First-principles data

We ran HSE06 hybrid DFT on Au₅Nb (Cmmm) and found that its DOS near EF (about ±0.2 eV) is 0.619 states/eV per atom.
We ran OFR2 on HgZnAu₄Cd₂Ba₂ (C222) (remark: doubtful) and found that its DOS near EF (about ±0.2 eV) is 0.475 states/eV per atom.
When SnRu₂Zr (Fm-3m) (+1% (001) biaxial strain, out-of-plane dimension fixed) is calculated with r2SCAN meta-GGA, the DOS near EF (about ±0.2 eV) is 0.090 states/eV per atom, the total energy per atom referenced to zero strain is 4.981 meV/atom and the mean in-plane normal stress in the tension-positive convention is 4.681 GPa.
We ran DFT (PBEsol) on AlTa₄ (I4/m) and found that its DOS near EF (about ±0.2 eV) is 0.906 states/eV per atom, its direction-averaged Drude plasma frequency is 3.674 eV, its in-plane Drude plasma frequency is 3.287 eV, its Drude plasma frequency for light polarized along c is 4.346 eV, its direction-averaged resistivity scaling figure of merit (ρ0λ) is 13.08 10⁻¹⁶ Ω m² and its product of resistivity and electron mean free path in the ab plane is 16.10 10⁻¹⁶ Ω m².
When Cu₄CdS₄Se (R3m) is calculated with r2SCAN meta-GGA, the DOS near EF (about ±0.2 eV) is 0.783 states/eV per atom.
We ran DFT-LDA on Ti₂VSiC₄ (P3m1) (uniaxial strain ε = -1% along [11-20]) and found that its DOS near EF (about ±0.2 eV) is 0.371 states/eV per atom.
When PtV₃Hf₂ (R-3m) (ε = +1.5% along [0001], all other strain components zero) is calculated with r2SCAN+D3(BJ), the DOS near EF (about ±0.2 eV) is 0.755 states/eV per atom, the total energy per atom referenced to zero strain is 3.675 meV/atom and the uniaxial stress σ (positive in tension) is 4.926 GPa.
We ran DFT (PBEsol) on Ta2NbWRu2 (Cmmm) (at 20 GPa) and found that its DOS near EF (about ±0.2 eV) is 0.644 states/eV per atom.
When Ta4AlC2As (P-6m2) is calculated with r2SCAN meta-GGA, the DOS near EF (about ±0.2 eV) is 0.325 states/eV per atom.
We ran r2SCAN meta-GGA on CoIn2 (P4/mmm) and found that its DOS near EF (about ±0.2 eV) is 0.629 states/eV per atom and its average Fermi velocity is 5.127 10⁵ m/s.
We ran HSE06 hybrid DFT on Al₂NbZr₃C₂ (P3m1) and found that its DOS near EF (about ±0.2 eV) is 0.260 states/eV per atom.
We ran DFT (PBEsol) on Ru2Cu2Zn3Cd (Fmmm) (+2% biaxial strain in the (001) plane, other dimensions held) and found that its DOS near EF (about ±0.2 eV) is 0.459 states/eV per atom, its total energy per atom referenced to zero strain is 12.18 meV/atom and its mean in-plane normal stress in the tension-positive convention is 6.759 GPa.
We ran mBEEF on Cu₂Ba (P6/mmm) and found that its DOS near EF (about ±0.2 eV) is 0.427 states/eV per atom and its average Fermi velocity is 5.340 10⁵ m/s.
When CuRuZr₄ (P4/mmm) is calculated with revTPSS, the DOS near EF (about ±0.2 eV) is 0.725 states/eV per atom.
When CuTaSi₂ (P4/nmm) (using the HfCuSi₂ cell parameters) is calculated with r2SCAN meta-GGA, the DOS near EF (about ±0.2 eV) is 0.224 states/eV per atom.
When Ir₃ZrY₂ (P-3m1) is calculated with DFT-LDA, the DOS near EF (about ±0.2 eV) is 0.639 states/eV per atom.
When ZnTaZr (Imma) is calculated with DFT-LDA, the DOS near EF (about ±0.2 eV) is 0.969 states/eV per atom.
We ran DFT (PBEsol) on Al₃NiCo₂ (C2/m) (-4.5% (001) biaxial strain, out-of-plane dimension fixed) and found that its DOS near EF (about ±0.2 eV) is 0.376 states/eV per atom, its total energy per atom referenced to zero strain is 68.29 meV/atom and its mean in-plane normal stress in the tension-positive convention is -23.06 GPa.
We ran DFT (PBEsol) on LaIrGe (I41md) and found that its DOS near EF (about ±0.2 eV) is 0.540 states/eV per atom, its direction-averaged Drude plasma frequency is 2.352 eV, its in-plane Drude plasma frequency is 2.295 eV, its Drude plasma frequency for light polarized along c is 2.461 eV, its direction-averaged resistivity scaling figure of merit (ρ0λ) is 30.39 10⁻¹⁶ Ω m² and its product of resistivity and electron mean free path in the ab plane is 27.80 10⁻¹⁶ Ω m².
We ran HSE06 hybrid DFT on CuInCa₂P₂ (P-6m2) and found that its DOS near EF (about ±0.2 eV) is 0.326 states/eV per atom, its c11 is 45.78 GPa, its c12 is 117.6 GPa, its c13 is 23.45 GPa, its c33 is 67.08 GPa and its c44 is 18.14 GPa.
When Cd₂Sr₂SiGe (P4mm) is calculated with HSE06 hybrid DFT, the DOS near EF (about ±0.2 eV) is 0.160 states/eV per atom, the shear modulus (VRH average) is 30.49 GPa, the VRH Young's modulus is 74.86 GPa, the c11 is 88.94 GPa, the c12 is 21.57 GPa and the c13 is 28.12 GPa.
We ran r2SCAN-L on IrV (I4₁/amd) and found that its DOS near EF (about ±0.2 eV) is 0.979 states/eV per atom and its average Fermi velocity is 3.112 10⁵ m/s.
We ran HSE06 hybrid DFT on Gd3AlC (Pm-3m) (-2.4% biaxial strain in the (001) plane) and found that its DOS near EF (about ±0.2 eV) is 0.291 states/eV per atom, its spin polarization ratio near the Fermi energy is -14.95 %, its largest local magnetic moment (spin contribution) is 7.037 Bohr magnetons, its total energy per atom referenced to zero strain is 17.23 meV/atom and its mean in-plane normal stress in the tension-positive convention is -4.909 GPa.
We ran r2SCAN+rVV10 on CuZrTi (I4mm) and found that its DOS near EF (about ±0.2 eV) is 0.564 states/eV per atom and its average Fermi velocity is 3.489 10⁵ m/s.